formula & symmetry & system & functional & remark & result \\
\hline
N$_{2}$(ads) on Si$_{0.5}$Ge$_{0.5}$(100)-(2×1)-Cl, with two Cl per dimer, one on each atom & - & not dissociated, surface concentration 0.82E14 cm-2 & r2SCAN+rVV10 & one random arrangement of the alloy & surface distortion energy 0.00 eV; deformation energy of the adsorbate 0.00 eV; ΔE$_{int}$ of the deformed adsorbate and slab -0.09 eV; non-local dispersion part of the adsorption energy -0.06 eV; ΔE$_{ZPE}$ on adsorption 0.01 eV; highest harmonic wavenumber of the adsorbate 2426 cm^-1 \\
gaseous Mn(CO)5 & - & name: pentacarbonylmanganese & binary-encounter-Bethe (BEB) theory on Hartree-Fock orbitals with an ωB97M-V threshold & not checked against measurements; its ionization threshold is unsure; Hartree-Fock's electronic state may differ from DFT's & peak value of the total electron ionisation cross-section Q$_{ion}$ 15.1 Å²; electron kinetic energy at the ionisation cross-section peak (E$_{peak}$) 102 eV \\
Cu & Fm-3m & Cr on Cu's site at the top of the slip by 1/2[1-10] on (110) & r²SCAN & - & net atomic charge of Cr from Bader analysis, site nearest the fault plane 0.74 e; nearest-neighbor distance of Cr on the site nearest the fault plane 2.394 Å; Bader charge of Cr far from the fault 0.75 e; nearest-neighbor distance of Cr far from the fault 2.564 Å; relaxation volume far from the fault 3.8 Å³ \\
wurtzite ZnO & P63mc & P on O's site, charge -1, atom: Zn with 3 O at 2.00 Å and 1 P at 2.21 Å, 2.2 Å from the defect & r²SCAN & - & net Bader charge on Zn in the ground state 1.05 e; Zn Bader charge variation ΔQ with respect to the perfect lattice -0.22 e \\
(100) crystal plane of beta-phase ZrF$_{4}$, as a surface & - & reaction Zr* + 4 F* + 2 H2(g) → Zr vacancy + ZrH2F2(g) + 2 HF(g) at a top Zr atom (originally bonded to 6 F), 1.54 nm^2 surface supercell & RPBE//r2SCAN+rVV10 & r2SCAN+rVV10 missed its lab check on which materials etch & overall reaction energy, normalised to the number of atoms removed 5.00 eV \\
two-atom system of uncharged Sn and Pb in free space & - & lowest state found, impact parameter b = 0, vs. E$_{cm}$ & scalar-relativistic MP2 & not checked against measurements; lacks spin-orbit coupling, which matters here & closest-approach distance at 1 eV 2.082 Å; closest-approach distance at 3 eV 1.974 Å; closest-approach distance at 10 eV 1.782 Å; closest-approach distance at 30 eV 1.554 Å; closest-approach distance at 100 eV 1.283 Å \\
pristine NiAl(110) & - & Hf atom (bonded to 4 Cl, and to Ni of the surface) of intact adsorbed HfCl4, surface concentration Γ = 1.08 nm⁻² & PBEsol ΔSCF on r2SCAN+rVV10 geometries & not checked against measurements; less sure for a transition metal in a compound & shift in Hf 4f7/2 core ionisation energy (binding energy plus adsorbate-free surface work function) relative to hafnium attached to 4 Cl in HfCl$_{4}$ gas -3.31 eV \\
a-Al$_{2}$O$_{3}$ with 7.2 F/nm² & - & reaction MoOCl4 → MoOCl3* + Cl*, simulation cell cross-section 1.11 nm² & rev-vdW-DF2//r2SCAN+rVV10 & r2SCAN+rVV10 missed its lab check on barriers; one patch of a glass that a learned potential made; the slab has a lower form & E$_{TS}$ relative to the separated reactants -0.47 eV \\
Si$_{42}$C$_{10}$O$_{64}$ model of amorphous silicon oxycarbide containing 9 at.% carbon and no hydrogen & - & reaction Si-O + HF → Si-F + H-O of one molecule with one Si-O bond, for cleavage of one 1.67 Å bond selected for a low transition-state energy, where the attacked Si has 4 O neighbors and the departing O has 2 Si neighbors, with an Si–O–Si angle of 133° & PBE0-D3(BJ) on r2SCAN+rVV10 geometries & the glass is a bond-switching model & theoretical band gap at Γ of the host cell before the molecule is added 6.71 eV; theoretical band gap E$_{g}$ of the simulation cell (Γ point, pre-reactive complex) 6.77 eV; theoretical zone-centre energy gap of the cell at the reaction's saddle point 6.73 eV; theoretical E$_{g}$ (supercell, Γ, product state) 6.86 eV \\
β-Si$_{3}$N$_{4}$(0001) with surface densities of 6.0 nm⁻² for NH$_{2}$ and 6.0 nm⁻² for NH & - & band of the N-H stretch of weakly hydrogen-bonded NH bonded to two Si (9 modes per cell), supercell cross-section 1.5 nm² & GGA-PBEsol & not checked against measurements; rough, from few k-points & infrared band strength per cell, summed over the two in-plane axes 3900 km/mol \\
HfO2 & Pca21 & Ba on Hf's site, with the pure elements as reservoirs & rev-vdW-DF2 with HSE06 band edges & not converged with the cell's size; not checked against measurements & formation energy (E$_{F}$ = E$_{g}$/2) 5.35 eV; favoured charge state with the Fermi energy at the middle of the band gap -2 e \\
decomposition of adsorbed Ru(cyclo[CCHCHCHCHCH])(1,3-cyclohexadiene) to adsorbed Ru(1,3-cyclohexadiene) and adsorbed cyclo[CCHCHCHCHCH] on the (0001) surface of ruthenium & - & chd: 1,3-cyclohexadiene & RPBE//rev-vdW-DF2 & this method puts whole depositions too far uphill & reaction energy relative to isolated adsorbed species, without coadsorbate interactions 0.13 eV \\